ordered Cd0.75Hg0.25F2 in Pm, no. 6 by DFT (LDA) (remark: doubtful: it includes the strain energy of another functional's geometry) => enthalpy of mixing ΔH_mix from the Pnma end members HgF2 and CdF2 1.792 meV/atom